formula; space group; functional; remark; ΔEf [eV/atom]
Hg₆S₃SeTe₂; Cm; DFT-r2SCAN; doubtful: it includes the strain energy of another functional's geometry; -0.2
Ce₃ZnN; P4/mmm; DFT-r2SCAN; -; -0.7
RuTeSe; P2/m; RPA@r²SCAN; -; -0.4
Cs₂RbSbF₆; I4/m; DFT-PBEsol; -; -2.6